DD-PBE0 on HSE06 geometries gives hafnium-site strontium neighboring hafnium-site zirconium in monoclinic HfO2 in No. 14 (charge -1, spin 1/2, about C1 symmetry, nucleus: Sr with 7 O at 2.28 to 2.48 Å, part of the defect, 2.37 Å from the atom with the most spin) a ⁸⁷Sr quadrupolar coupling constant C_Q of 77.6 MHz and a N↑ − N↓ in the atom's Voronoi cell of 0.018 electrons.

DLPNO-CCSD(T)/CBS//B3LYP-D4 plus ωB97M-V/SMD solvation predicts that the aqueous cleavage of the Si-Br bond of Si(SiH3)3-Br (a cluster model of silicon after a halogen's etch) by F⁻ (1 further explicit water, etchant at 1 mol/L, associative path) (remark: this method missed its lab check; with so few waters the separated reactants lie too high, so the etchant seems too reactive) has a G_rel of the reactant complex (RC) at 25 °C, with the infinitely separated reactants set to zero of 27.9 kJ/mol, a free energy of the adduct intermediate relative to the isolated reactants at 25 °C of -73.8 kJ/mol and a ΔG_PC relative to isolated reactants (T = 25 °C) of -79.0 kJ/mol.

PBEsol (partly with r²SCAN force constants) + T-matrix and Boltzmann transport predicts that interstitial Al in MgO in Fm-3m (charge +1, no free-carrier scattering, 1e20 defects/cm³) (remark: the same calculation in r2SCAN missed its lab check on dopants that give free carriers; the defect's scattering is probably a little low) has a κ_L (300 K, massless defect, IFC perturbation only) of 30.0 W/(m·K).

PBEsol ΔSCF on r²SCAN+rVV10 geometries predicts that an O atom (bonded to Mo, and to Ta of the surface) of intact adsorbed MoO2Cl2 on amorphous Ta2O5 with 4.7 OH groups/nm² (coverage 0.79 per nm²) (remark: its lab check passed, but had no case like this; one small patch, and a learned potential made the glass; the surface is metastable, as it has a lower form) has a binding energy E_b of the oxygen 1s level with respect to the vacuum level of the surface without adsorbates (calibrated to one measured line) of 535.71 eV and an O 1s relative binding energy (substrate line set to zero) of 0.37 eV.